Computed values

Crystal & System & Functional & Remark & Electron-impact total ionization cross section (TICS) at 100 eV [Å²] & Electron-impact total ionization cross section (TICS) at 200 eV [Å²] & Electron-impact total ionization cross section (TICS) at 500 eV [Å²] & Electron-impact total ionization cross section (TICS) at 1000 eV [Å²] \\
\hline
gaseous AlF3(PMe3) & name: trifluoro(trimethylphosphine)aluminium & binary-encounter-Bethe (BEB) theory on G0W0 levels//ωB97X-D3(BJ) & not checked against measurements & 17.5 & 14.6 & 8.90 & 5.49 \\
gaseous TaO(OH)3 & name: trihydroxooxotantalum & binary-encounter-Bethe (BEB) theory on G0W0 levels//ωB97X-D3(BJ) & not checked against measurements & 12.0 & 10.2 & 6.37 & 3.95 \\
gaseous TiCl3(NHMe) & name: trichloro(methylamido)titanium & binary-encounter-Bethe (BEB) theory on G0W0 levels//ωB97X-D3(BJ) & not checked against measurements & 18.5 & 14.6 & 8.48 & 5.12 \\
gaseous YCl3(NCMe) & name: (acetonitrile)trichloroyttrium & binary-encounter-Bethe (BEB) theory on G0W0 levels//ωB97X-D3(BJ) & not checked against measurements & 20.5 & 15.9 & 9.18 & 5.52 \\
gaseous CF2Br2 & name: dibromodifluoromethane & binary-encounter-Bethe (BEB) theory on G0W0 levels//ωB97X-D3(BJ) & not checked against measurements & 11.3 & 9.19 & 5.53 & 3.39 \\
gaseous InClI2 & name: chlorodiiodoindium & binary-encounter-Bethe (BEB) theory on G0W0 levels//ωB97X-D3(BJ) & not checked against measurements & 16.6 & 12.6 & 7.20 & 4.34 \\
gaseous InCl2(OSiMe3) & name: dichloro(trimethylsiloxo)indium & binary-encounter-Bethe (BEB) theory on G0W0 levels//ωB97X-D3(BJ) & not checked against measurements & 24.0 & 19.2 & 11.3 & 6.90 \\